DFT results

Task: estimate the PBEsol result for RuIrGe2 (010) (space group Pmn2_1) (17.6 Å film).
Answer: electronic DOS in a window of about ±0.2 eV centered on the Fermi energy 0.485 states/eV per atom

Q: What does MACE-MPA-0 (machine-learned potential) give for HfSnGe2O8 (space group Cm)?
A: The E_form is -2.20 eV atom⁻¹.

Task: estimate the MACE-MPA-0 (machine-learned potential) result for the (010) surface of TaFeP (space group Pnma) (3.5 Å film).
Answer: surface formation energy 2.36 J m-2

Q: What does PBEsol give for Ta2NbC3 (10-10) (space group P-3m1) (5.4 Å film)?
A: The calculated E_gap is 0.00 eV.

Q: What does PET-MAD-S 1.6 (machine-learned potential) give for L12 Ag3In (111) (9.8 Å film)?
A: The surface formation energy is 0.71 J m-2.

Task: estimate the PBEsol result for ordered Mg0.5Zn0.5O (11-20) (space group R-3m) (6.0 Å film).
Answer: surface formation energy 1.85 J m-2

Task: estimate the PBE result for Na2BrF (110) (space group P4/mmm) (11.2 Å film).
Answer: ionization potential (IP) 6.51 eV

Q: What does PBE give for the (100) surface of MgNiF4 (space group Cmmm) (13.2 Å film)?
A: The surface formation energy is 0.55 J m-2.

Q: What does r2SCAN give for a neutral Te-on-Sb antisite (site 2 of 2) in a sheet of GeSb2Te4 (28-atom cell, from the pure elements) (remark: doubtful: it includes the strain energy of another functional's geometry)?
A: The formation energy is 0.98 eV.

Task: estimate the PBEsol result for ordered Cd0.5Mg0.5Te (space group P-4m2).
Answer: effective mass of electrons 0.12 m_e

Q: What does MACE-MPA-0 (machine-learned potential) give for As_S (site 3 of 4) in NbW3S8 (space group Pmm2) (1 in 16) (remark: doubtful: it includes the strain energy of another functional's geometry)?
A: The substitution energy E_sub is 1.60 eV.

Task: estimate the PBE+D3(BJ) result for the (11-20) surface of Li2SnN2 (space group P-3m1) (6.5 Å film) (remark: doubtful: it includes the strain energy of another functional's geometry).
Answer: surface formation energy 1.84 J m-2

Q: What does PBE give for Sr2ScRuO6 (space group R-3)?
A: The volume is 13.0 A^3/atom.

Q: What does HSE06@PBE give for V_O (q = 0) (10-fold site) in ordered Hf0.75Zr0.25O2 (space group P-42m) (24-atom cell)?
A: The calculated widest DOS gap near the Fermi level E_F is 3.647 eV and the calculated electronic gap between occupied and empty levels is 2.181 eV.

Q: What does AM05 give for Zn_i (q = 0) in Sc4MgZnS8 (space group F-43m) (28-atom cell, from the pure elements) (remark: doubtful: it includes the strain energy of another functional's geometry)?
A: The formation energy is 1.14 eV.

Task: estimate the HSE03 result for a (11-20)-oriented surface of lithium aluminum disulfide (LiAlS2) (space group P3m1) (11.3 Å film).
Answer: CBM depth below vacuum 3.42 eV